{"formula": "amorphous InGaZnO4 (cooled at 270 K/ps)", "case": "O atom (bonded to 3 In and 1 Zn; 2.61 Å from the defect) at an O vacancy (charge 0; the missing O was bonded to 1 In and 2 Ga; nearest metals Ga at 1.4 Å, Ga at 1.5 Å, In at 2.3 Å, In at 3.3 Å and In at 3.7 Å)", "xc": "LAK on r2SCAN geometries", "remark": "such values missed their lab check; a learned potential made the glass; includes a lasting rearrangement of the glass", "electric quadrupole coupling constant C_Q of the O-17 nucleus [MHz]": -2.34}